crystal; space group; case; functional; remark; result
triclinic Ti3Se5; P-1, triclinic; neutral titanium vacancy (VTi) (site 3 of 4), 32-site supercell; r²SCAN+SOC; -; N(E) within ~0.4 eV of EF 0.520 states/eV per atom
PtKF6; -; (11-20)-cut slab, ~7 Å thick; DFT (r2SCAN); doubtful: the average over energy may be far from the value at the Fermi level itself, and can even change the other way; N(E) within ~0.2 eV of EF 1.618 states/eV per atom
monoclinic Sc5Y3N8; Cm, monoclinic; neutral nitrogen self-interstitial (N_i), 32-atom supercell, referenced to the pure elements; hybrid DFT (HSE06); doubtful: it includes the strain energy of another functional's geometry; ΔEf 3.04 eV
Zr4MnRh3; P4/mmm; -; DFT-PBEsol; -; N(E) within ~0.4 eV of EF 0.776 states/eV per atom
monoclinic V2ZrHf2Se10; C2/m, monoclinic; 2D slab, 2 monolayers; DFT (LDA); -; work function φ 5.83 eV
tetragonal Ni2Mn(001) surface; I41/amd, tetragonal; film thickness 5.4 Å; HSEsol; -; magnetic moment per atom 1.87 μ_B/atom
Cu3Si2; R-3m; neutral Cu vacancy (next to 6 Cu and 6 Si), 35-atom cell; hybrid DFT (HSE06); -; N(E) within ~0.4 eV of EF 0.255 states/eV per atom
tetragonal Ag2BeSiSe4; I-4, tetragonal; substitutional cobalt impurity at the silver site (CoAg) (site 1 of 2), on 1 of 10 sublattice sites; hybrid DFT (HSE06); -; "calculated energy separation between the highest filled and lowest empty states 1.302 eV; net spin magnetization integrated over the cell 2 μB; maximum local spin moment 1.897 μB"
tetragonal Bi3InTe4(100) surface; I4/mmm, tetragonal; film thickness 12.8 Å; DFT-PBEsol; doubtful; N(E) within ~0.2 eV of EF 0.492 states/eV per atom
tetragonal Ba4As; I4/m, tetragonal; neutral barium self-interstitial (Ba_i), in the barium-rich limit, using a cell of 25 atoms; SOGGA11; doubtful: it includes the strain energy of another functional's geometry; ΔEf 2.42 eV
rhombohedral SnGe3; R-3m, rhombohedral; neutral germanium antisite on the tin site (GeSn), in the germanium-rich limit, using a cell of 32 atoms; AM05; doubtful: it includes the strain energy of another functional's geometry; ΔEf 0.04 eV
infinite-layer CuSrO2; P4/mmm, tetragonal; substitutional tin impurity at the copper site (SnCu), on 1 of 8 sublattice sites; PET-OMAD-S (machine-learned potential); -; substitution energy E_sub -0.92 eV
trigonal ZnHg2CdS4; P3m1, trigonal; -; MACE-MPA-0 (machine-learned potential); -; formation energy -0.40 eV/atom
tetragonal Pb2Lu(100) surface; I4/mmm, tetragonal; film thickness 7.7 Å; HISS; doubtful: it includes the strain energy of another functional's geometry; surface energy per unit area 0.81 J m-2
trigonal InSiO3(11-20) surface; P-31m, trigonal; film thickness 7.1 Å; SevenNet-l3i5 (machine-learned potential); -; surface energy per unit area 0.87 J m-2
cubic AlNiCoFe; F-43m, cubic; substitutional ruthenium impurity at the cobalt site (RuCo), on 1 of 8 sublattice sites; DFT-PBEsol; -; substitution energy E_sub 0.20 eV